When Ca2Ni3CuSnSi (P3m1) (on the lattice of Ca2Ni3CuSiGe) is calculated with HSE06, the density of states within about 0.2 eV of the Fermi energy is 0.409 states/eV per atom.
We ran PBEsol on Ta₂Mo₅ (C2/m, #12) and found that its Debye temperature from elastic constants is 401.1 K.
When IrAlO4 (Pmmm) (Pmmm order with 0% unlike pairs) is calculated with r2SCAN, the atomic volume is 10 A^3/atom.
We ran PBEsol on LaSeF (P6₃/mmc, #194) (+2% biaxial strain in the (0001) plane) and found that its low-frequency dielectric constant is 21.
We ran rev-vdW-DF2 on Ta2Al (I4/mmm) (remark: doubtful: it includes the strain energy of another functional's geometry) and found that its E_form is -0.1 eV per atom. When Ta2Al (P42/mnm) is measured, the formation enthalpy is -34.2 kJ/mol (298 K, Knudsen effusion mass spectrometry).
When Ta₅Ga₆ (Cmmm, #65) is calculated with N12, the atomic volume is 16 A^3/atom.
When Na2SnH5F (I4mm) is calculated with SevenNet-0 (machine-learned potential) (remark: doubtful: it relaxed to a cell whose proportions differ from the given one's by over 8%), the GH is 9.35 GPa, the Hill Young's modulus EH is 24.75 GPa, the second-order elastic constant C11 is 45.17 GPa, the second-order elastic constant C12 is 14.28 GPa, the second-order elastic constant C13 is 14.56 GPa and the second-order elastic constant C33 is 34.88 GPa.
When PdNO₂F₆ (Cmmm, #65) is calculated with rev-vdW-DF2, the atomic volume is 13 A^3/atom.
We ran SevenNet-l3i5 (machine-learned potential) on SrNi₂P₂ (I4/mmm, #139) (+2.4% biaxial strain in the (110) plane) and found that its atomic volume is 17 A^3/atom.
When SiP₂O₆F₂ (P-3, #147) (+1.5% biaxial strain in the (0001) plane) is calculated with r²SCAN+D3(BJ), the hole effective mass (harmonic mean over directions) is 2.519 m0, the ΔE vs. the undeformed cell is 1.792 meV per atom and the average in-plane stress (tensile positive) is 2.062 GPa.
When PtPdSi₄ (R-3m, #166) is calculated with r2SCAN, the crystal density is 7.162 g cm⁻³, the mean NN distance is 2.494 angstrom, the unit cell dimension a is 4.085 angstrom, the unit-cell parameter c is 19.92 angstrom and the mean Pt-site bond distance (CN = 8) is 2.501 angstrom.
When NiN₄H₆O₄ (C2/m, #12) (at 2 GPa) is calculated with r²SCAN+rVV10, the median ħω of optical transitions is 6.048 eV.